First-principles data

| Crystal | System | Functional | Remark | F-C separation at the saddle point (bond broken in the reaction) [Å] | Minimum possible magnitude of the TS imaginary frequency [1/cm] |
|---|---|---|---|---|---|
| bare 4H-SiC(11-20) | etch step CHF3(g) → CF2 (on 1 C and 1 Si) + F (on 1 Si) + H (on 1 C) (CHF3 breaking its C-F bond), surface unit cell of 1.07 nm² | r2SCAN+rVV10 | other bonds change too | 1.86 | 519 |
| clean Rh(111) surface | etch step CF4(g) → CF3 (on 1 Rh) + F (on 3 Rh) (CF4 breaking its C-F bond), surface unit cell of 0.99 nm² | r2SCAN+rVV10 | r2SCAN+rVV10's magnetism here may be an artefact | 2.08 | 296 |